First-principles data

When an aluminum-for-zinc substitution paired with a zinc vacancy in InGaZnO₄ (No. 10) (Ga and Zn ordered in rows, charge -1, atom: Al with 5 O at 1.81 to 1.97 Å, part of the defect) is calculated with PBEsol ΔSCF on r2SCAN geometries (remark: such values missed their lab check, which had only other elements), the Al 2p core-level binding energy shift relative to substitutional Al on the Ga site in charge state 0 is -0.20 eV.
We ran r2SCAN ΔSCF on HSE06 geometries on an Al atom (bonded to 4 O at 1.70 to 1.78 Å; 4.8 Å into the amorphous Al2O3 from the interface at the N face (000-1) of GaN) in a stack of Al₂O₃/GaN(0001) interface (remark: atoms' shifts narrowly missed their lab check; one small model of the interface; the glass has partly ordered; the frozen core made Al's shifts 12% off in test molecules) and found that its aluminum 2p binding energy minus its average over the interior of the amorphous Al₂O₃ layer is -0.59 eV.
We ran r2SCAN ΔSCF on a germanium-for-aluminum substitution paired with interstitial oxygen in alpha-Al₂O₃ (No. 167) (charge -1, atom: Al with 7 O at 1.85 to 2.20 Å, 2.1 Å from the defect) (remark: such values missed their lab check, which had only other elements) and found that its Al 2p core-electron binding energy shift (ΔCEBE) relative to the pristine lattice is -0.08 eV, its initial-state Al 2p binding-energy shift with respect to the pristine crystal is -0.02 eV and its final-state relaxation contribution to the Al 2p BE shift from the perfect-lattice value is -0.06 eV.
When an Al atom (bonded to 5 O at 1.76 to 2.00 Å; 2.2 Å from the defect's centre; 4.0 Å into the amorphous Al2O3 from the electrode's outer plane) at an O vacancy (3.9 Å into the amorphous Al2O3 from the electrode's outer plane) in a stack of amorphous Al2O3 between TiN(001) electrodes with 5.2 more O per nm² is calculated with r2SCAN ΔSCF (remark: atoms' shifts narrowly missed their lab check; one small model of the interface; the stack has a lower, rebuilt form; the shift's zero is unsure by a few tenths of an eV; the frozen core made Al's shifts 12% off in test molecules), the Al 2p CLS vs. the mean BE 3–5.5 Å from the metal in defect-free a-Al₂O₃ is 0.08 eV.
We ran HSE06 ΔSCF on an Al atom (bonded to 4 O at 1.75 to 1.79 Å; 3.4 Å into the amorphous Al2O3 from the interface) in a stack of o-Hf₀.₅Zr₀.₅O₂(100)/a-Al₂O₃ heterostructure (remark: atoms' shifts narrowly missed their lab check; one small model of the interface; the alloy is an ordered stand-in; the frozen core made Al's shifts 12% off in test molecules) and found that its aluminum 2p binding energy minus its average over the interior of the amorphous Al₂O₃ layer is 0.29 eV.
We ran HSE06 ΔSCF on r2SCAN geometries on an aluminum-for-zirconium substitution paired with an interstitial fluorine atom in monoclinic ZrO₂ (charge -2, on the O site with 3 Zr at 2.05 to 2.16 Å, atom: Al with 5 O at 1.83 to 2.14 Å, part of the defect) (remark: such values missed their lab check, which had only other elements) and found that its Al 2p core-level binding energy shift relative to substitutional Al on the Zr site in charge state -1 is -0.17 eV.
When an interstitial hydrogen atom paired with interstitial nitrogen in AlN (charge -2, atom: Al with 1 H at 1.76 Å and 4 N at 1.79 to 1.98 Å, 1.8 Å from the defect) is calculated with PBEsol ΔSCF on r2SCAN geometries (remark: such values missed their lab check, which had only other elements), the Al 2p core-electron binding energy shift (ΔCEBE) relative to the pristine lattice is -1.69 eV.
We ran HSE06 ΔSCF on r2SCAN geometries on an aluminum-for-hafnium substitution paired with an interstitial hydrogen atom in ordered Hf₀.₅Zr₀.₅O₂ (No. 7) (polar orthorhombic phase, Hf and Zr in alternate (001) planes, charge -2, atom: Al with 6 O at 1.89 to 2.11 Å, part of the defect) (remark: such values missed their lab check, which had only other elements) and found that its Al 2p core-level binding energy shift relative to substitutional Al on the Hf site in charge state -1 is -0.16 eV.
We ran PBEsol ΔSCF on HSE06 geometries on an Al atom (bonded to 4 O at 1.74 to 1.80 Å; 2.3 Å into the amorphous Al2O3 from the interface) in a stack of amorphous In₃GaZn₂O₈ capped with amorphous Al₂O₃ (remark: atoms' shifts narrowly missed their lab check; one small model of the interface; the frozen core made Al's shifts 12% off in test molecules) and found that its aluminum 2p binding energy minus its average over the interior of the amorphous Al₂O₃ layer is 0.02 eV, its Al 2p BE shift due to initial-state effects, relative to the average BE inside the a-Al₂O₃ layer is -0.04 eV and its final-state term of ΔEB(Al 2p) relative to the mean line inside the a-Al₂O₃ is 0.06 eV.
We ran r2SCAN ΔSCF on HSE06 geometries on an Al atom (bonded to 4 O at 1.75 to 1.85 Å; 3.6 Å from the defect's centre; 1.5 Å into the amorphous Al2O3 from the interface) at interstitial H (charge +1; 4.0 Å into the amorphous Al2O3 from the interface) in a stack of amorphous SiO₂ capped with amorphous Al₂O₃ (remark: atoms' shifts narrowly missed their lab check; one small model of the interface; the frozen core made Al's shifts 12% off in test molecules) and found that its Al 2p core-level shift relative to the same atom in the defect-free structure is 0.54 eV.
We ran PBEsol ΔSCF on HSE06 geometries on an Al atom (bonded to 5 O at 1.81 to 1.94 Å; 5.9 Å into the amorphous Al2O3 from the interface at the C face (000-1) of 4H-SiC) in a stack of Al₂O₃ layer on the 4H-SiC(0001) surface (remark: atoms' shifts narrowly missed their lab check; one small model of the interface; the frozen core made Al's shifts 12% off in test molecules) and found that its aluminum 2p binding energy minus its average over the interior of the amorphous Al₂O₃ layer is -0.01 eV, its Al 2p BE shift due to initial-state effects, relative to the average BE inside the a-Al₂O₃ layer is -0.04 eV and its final-state term of ΔEB(Al 2p) relative to the mean line inside the a-Al₂O₃ is 0.03 eV.
We ran HSE06 ΔSCF on an Al atom (bonded to 4 O at 1.73 to 1.80 Å; 2.5 Å from the defect's centre; 4.2 Å into the amorphous Al2O3 from the interface at the N face (000-1) of Al0.25Ga0.75N) at an O vacancy (charge +2; 3.2 Å into the amorphous Al2O3 from the interface at the N face (000-1) of Al0.25Ga0.75N) in a stack of Al2O3 on Al0.25Ga0.75N(0001) (remark: atoms' shifts narrowly missed their lab check; one small model of the interface; the glass has partly ordered; includes a wider rearrangement of the stack; atoms move off their sites; the frozen core made Al's shifts 12% off in test molecules) and found that its Al 2p core-level shift relative to the same atom in the defect-free structure is 0.53 eV.